Simulation summary

Compound & Symmetry & Case & Functional & Result \\
\hline
CrWTa2P4 & P3m1, No. 156 & - & SevenNet-l3i5 (machine-learned potential) & Hill shear modulus 96.68 GPa; E_VRH 247.6 GPa; C11 257.4 GPa; C12 118.2 GPa; C13 154.2 GPa; C33 364.2 GPa \\
skutterudite Ru4LaP12 & - & uniaxial strain ∥ [001]: -0.5% & rev-vdW-DF2 & DOS near EF (about ±0.4 eV) 0.204 states/eV per atom \\
ZrGeSi4N8 & F-43m, No. 216 & - & B3LYP & theoretical band gap Eg 4.77 eV \\
In2Ga4N3Sb3 & Cm, No. 8 & - & DFT-PBEsol & volume per atom 19.7 A^3/atom \\